Calculated properties

[transition-state theory on rev-vdW-DF2//r²SCAN+rVV10 (no better than guessing on published processes)] bare cubic TaN(100), distorted versus amorphous SiO2 with 4.1 OH per nm², initial uptake of (2,4-dimethylpentadienyl)(ethylcyclopentadienyl)ruthenium with no inhibitor, gas-phase precursor at a pressure of 10 Pa (remark: this method missed its lab check on sticking probabilities; first steps on ideal surfaces, not a film's selectivity; one patch of a glass that a learned potential made; the limits are for a further step that takes 1 s or no time; the slab has a lower form; this approach missed its lab check on selectivity; uptake on SiO2 is rough; uptake on TaN(100) may be too high): lower limit of log10 of the uptake rate on TaN(100) over that on SiO2 (150 °C) = 0.1, upper limit of log10 of the uptake rate on TaN(100) over that on SiO2 (150 °C) = 9.6